Calculated properties

Task: estimate the harmonic transition-state theory on RPBE//rev-vdW-DF2 result for the reaction MoCp(CO)2(NO)* → MoCp(CO)2* + NO* on Mo(321) precovered with 1.8 (Cp) per nm² (1.67 nm² cell) (remark: the saddle has no imaginary mode on a rigid slab; may be too fast, as any rise to the separated fragments isn't counted).
Answer: log10 γ (reaction probability per gas-phase collision with the surface, no blocking by the layer, 300 °C) 0.0

Task: estimate the harmonic transition-state theory on optB88-vdW//rev-vdW-DF2 result for the dissociation of adsorbed CH3CH2I into adsorbed CH2CH2I and H on PF3-precovered Rh(111) (3.0 PF3 per nm²) (supercell area of 1.01 nm²) (remark: the same calculation in rev-vdW-DF2 missed its lab check on clean surfaces' barriers; any barrier to entering the layer is left out; further bonds break past the saddle).
Answer: log10 γ (reaction probability per gas-phase collision with the surface, no blocking by the layer, 300 °C) -0.1

Task: estimate the harmonic transition-state theory on rev-vdW-DF2 result for the reaction CH4* → CH3* + H* on Si-terminated C54-TiSi2(111) precovered with 10.3 CH3 per nm² (supercell area of 1.36 nm²) (remark: this method missed its lab check on clean surfaces' barriers; the layer has a lower arrangement that the search missed; the barrier may be too high, as the path starts above the reactants' lowest state; the surface itself rearranges; counts from the reactant's rearranged layer; the top may be too high, as its layer is in a higher form than the reactant's; may include a further rebuilding of the surface).
Answer: log10 γ (reaction probability per gas-phase collision with the surface, no blocking by the layer, 300 °C) -29.5

Task: estimate the harmonic transition-state theory on optB88-vdW//rev-vdW-DF2 result for bond scission in Ir(CH2CHCH2)3* to give Ir(CH2CHCH2)2* and CH2CHCH2* on Ir(111) with a pre-existing CO adlayer of density 5.6 nm⁻² (supercell area of 1.61 nm²) (remark: the same calculation in rev-vdW-DF2 missed its lab check on clean surfaces' barriers; the barrier may be too high, as the path starts above the reactants' lowest state; any barrier to entering the layer is left out; no saddle was found on the path; may be too fast, as any rise to the separated fragments isn't counted).
Answer: log10 γ (reaction probability per gas-phase collision with the surface, no blocking by the layer, 300 °C) 0.0

Q: What does harmonic transition-state theory on optB88-vdW//rev-vdW-DF2 give for the reaction SiH3CH3* → SiH2CH3* + H* on Si-terminated tetragonal WSi2(112) precovered with 14.5 Si per nm² (1.24 nm² cell) (remark: the same calculation in rev-vdW-DF2 missed its lab check on clean surfaces' barriers; the surface itself rearranges; the layer rearranges into a lower form than its reference; the search may have missed a lower arrangement of the layer)?
A: The log10 of the fraction of gas-phase collisions with the surface that lead to reaction at 300 °C is -1.3.

Q: What does harmonic transition-state theory on rev-vdW-DF2 give for the SiHCl3* → SiCl3* + H* step on Co/Si-terminated CoSi(100) carrying 1.3 preadsorbed N,N'-diisopropylacetamidinate (iPr-amd) ligands per nm² (1.56 nm² cell, iPr-amd: N,N'-diisopropylacetamidinate) (remark: this method missed its lab check on clean surfaces' barriers; any barrier to entering the layer is left out; may be too fast, as any rise to the separated fragments isn't counted)?
A: The log10 γ (reaction probability per gas-phase collision with the surface, no blocking by the layer, 300 °C) is -2.8.

Q: What does harmonic transition-state theory on optB88-vdW//rev-vdW-DF2 give for the reaction RuCp2* → Ru(cyclo[CCHCHCHCH])(Cp)* + H* on Ru(10-15) precovered with 8.9 CO per nm² (supercell area of 1.69 nm²) (remark: the same calculation in rev-vdW-DF2 missed its lab check on clean surfaces' barriers; any barrier to entering the layer is left out; may be too fast, as any rise to the separated fragments isn't counted)?
A: The log10 γ (reaction probability per gas-phase collision with the surface, no blocking by the layer, 300 °C) is -0.1.

Q: What does harmonic transition-state theory on optB88-vdW//rev-vdW-DF2 give for the reaction Cu(P(CH3)3)(Cp)* → Cu(cyclo[CCHCHCHCH])(P(CH3)3)* + H* on Al-terminated θ-CuAl2(001) precovered with 21.9 Cu per nm² (supercell area of 1.83 nm²) (remark: the same calculation in rev-vdW-DF2 missed its lab check on clean surfaces' barriers; the layer has a lower arrangement that the search missed; the surface itself rearranges; the layer is metastable; may be too fast, as any rise to the separated fragments isn't counted)?
A: The log10 of the fraction of gas-phase collisions with the surface that lead to reaction at 300 °C is 0.0.

Q: What does harmonic transition-state theory on optB88-vdW//rev-vdW-DF2 give for the elementary step Nb(CH3)3Cl2* → Nb(CH2)(CH3)2Cl2* + H* on the Si termination of NbSi2(10-12) at 7.8 nm⁻² Cl precoverage (supercell area of 1.53 nm²) (remark: the same calculation in rev-vdW-DF2 missed its lab check on clean surfaces' barriers; the layer has a lower arrangement that the search missed; the surface itself rearranges; the layer rearranges into a higher form than its reference, and a lower one may exist; may be too fast, as any rise to the separated fragments isn't counted)?
A: The log10 γ (reaction probability per gas-phase collision with the surface, no blocking by the layer, 300 °C) is -21.1.

Q: What does harmonic transition-state theory on optB88-vdW//rev-vdW-DF2 give for the reaction Si3H8* → SiH3SiH2SiH2* + H* on Si-terminated NiSi2(111) precovered with 7.8 CO per nm² (1.15 nm² cell) (remark: the same calculation in rev-vdW-DF2 missed its lab check on clean surfaces' barriers; the layer has a lower arrangement that the search missed; the surface itself rearranges; counts from the reactant's rearranged layer; the top may be too high, as its layer is in a higher form than the reactant's; the layer is metastable; any barrier to entering the layer is left out)?
A: The log10 γ (reaction probability per gas-phase collision with the surface, no blocking by the layer, 300 °C) is -5.2.

Q: What does harmonic transition-state theory on optB88-vdW//rev-vdW-DF2 give for cleavage of Si2Cl6* into SiCl2SiCl3* + Cl* on a CoSi2(111) slab terminated by Si and pre-covered by 5.4 CH2CHCH2 per nm² (supercell area of 1.12 nm²) (remark: the same calculation in rev-vdW-DF2 missed its lab check on clean surfaces' barriers; the barrier may be too high, as the path starts above the reactants' lowest state; the surface itself rearranges; the layer rearranges into a higher form than its reference, and a lower one may exist; the barrier may be too low, as DFT didn't follow the whole path; may be too fast, as any rise to the separated fragments isn't counted)?
A: The log10 γ (reaction probability per gas-phase collision with the surface, no blocking by the layer, 300 °C) is -7.9.

Q: What does harmonic transition-state theory on r2SCAN+rVV10//rev-vdW-DF2 give for the reaction Ru(chd)(CO)3* → Ru(CO)3* + chd* on Al-terminated RuAl(100) precovered with 14.9 Al per nm² (1.61 nm² cell, chd: 1,3-cyclohexadiene) (remark: the same calculation in rev-vdW-DF2 missed its lab check on clean surfaces' barriers; the layer is metastable; DFT didn't follow the whole path; may be too fast, as any rise to the separated fragments isn't counted)?
A: The log10 of the fraction of gas-phase collisions with the surface that lead to reaction at 300 °C is 0.0.

Task: estimate the harmonic transition-state theory on RPBE//rev-vdW-DF2 result for the reaction Si3H8* → SiH3SiH2* + SiH3* on Si-terminated TaSi2(10-12) precovered with 15.7 F per nm² (1.53 nm² cell) (remark: the layer has a lower arrangement that the search missed; the surface itself rearranges; counts from the reactant's rearranged layer; the search may have missed a lower arrangement of the layer; may include a further rebuilding of the surface; no saddle, and the path may rise further).
Answer: log10 γ (reaction probability per gas-phase collision with the surface, no blocking by the layer, 300 °C) -27.0

Q: What does harmonic transition-state theory on r2SCAN+rVV10//rev-vdW-DF2 give for the reaction ScCp2Cl* → Sc(cyclo[CCHCHCHCH])CpCl* + H* on Al/Sc-terminated Al3Sc(111) precovered with 2.5 (Cp) per nm² (supercell area of 2.03 nm²) (remark: the same calculation in rev-vdW-DF2 missed its lab check on clean surfaces' barriers; the surface itself rearranges; any barrier to entering the layer is left out; may be too fast, as any rise to the separated fragments isn't counted)?
A: The log10 γ (reaction probability per gas-phase collision with the surface, no blocking by the layer, 300 °C) is -6.3.